Calculated properties

Within DFT-LDA, Ca2CuAgNiO2S2 in I-4m2 is found to have a calculated band gap of 0.00 eV.